Calculations on perovskite-type BaTiO3 in which calcium replaces 6 of the barium atoms and zirconium replaces 6 of the titanium atoms in 8 formula units (one quasi-random cell, stress-free) with HSE06 on r2SCAN+rVV10 geometries (remark: not checked against measurements; the perovskite cell's tilts and polarity may come from its cation order) yield an E − 0.25 E(perovskite BaTiO3) − 0.75 E(perovskite CaZrO3) of 122.0 meV per formula unit.